Formula, Case, Method, Remark, Result
bare Ta(110), "surface Ta atom (bonded to 10 Ta, and to B of the adsorbate; level with the adsorbate-free surface's top heavy atom; Ta-Ta 2.73 to 3.39 Å, Ta-adsorbate B 2.26 Å) beside reacted BCl3 (split into BCl (on Ta) and 2 × Cl (on Ta)), coverage 0.81 per nm²", r2SCAN ΔSCF on r2SCAN+rVV10 geometries, "its lab check passed, but had no case like this; other products may be lower", "core-level Ta 4f7/2 binding energy (from the Fermi level, calibrated to one measured line) 21.65 eV; core-level Ta 4f7/2 binding-energy shift (relative to the substrate's own line) 0.09 eV; initial-state part of the Ta 4f7/2 shift (relative to the substrate's own line) 0.10 eV; final-state (screening) part of the Ta 4f7/2 shift (relative to the substrate's own line) -0.01 eV"
"distorted, bare (100) slab of cubic TaN", "surface Ta atom (bonded to 5 N, and to Cl of the adsorbate; 0.6 Å below the adsorbate-free surface's top heavy atom; one of 2 alike) beside intact adsorbed SiH2Cl2, at a coverage of 0.65/nm²", PBEsol ΔSCF on r2SCAN+rVV10 geometries, "its lab check passed, but had no case like this; the thin slab distorts; the surface is metastable, as it has a lower form; the slab is probably too thin, so it may be 0.4 eV off; its calibration, in a metal, may not carry over; at best metastable, as a reacted form is lower", "core-level Ta 4f7/2 binding energy (from the Fermi level, calibrated to one measured line) 23.74 eV"